DFT results

| formula | system | functional | remark | apparent activation energy relative to the separated reactants [eV] | activation energy from the adsorbed state [eV] | ΔETS = ETS(with inhibitor) − ETS(without inhibitor), best site on each surface [eV] |
|---|---|---|---|---|---|---|
| non-crystalline Al2O3 with 7.2 surface OH groups per square nanometer | reaction O-H* + Mo(NMe2)4 → O-Mo(NMe2)3* + HNMe2 (Mo(NMe2)4 = tetrakis(dimethylamido)molybdenum) at a full inhibitor layer of bis(dimethylamino)dimethylsilane (bound by SiMe2(NMe2)2 + H* → SiC4H12N* + C2H7N; 1.8 per nm²), 1.11 nm² cell | HSE06-D3(BJ)//r2SCAN+rVV10 | not checked against measurements; from a constrained structure, not a true saddle; one patch of a glass that a learned potential made; the slab has a lower form | 0.39 | 1.07 | 1.42 |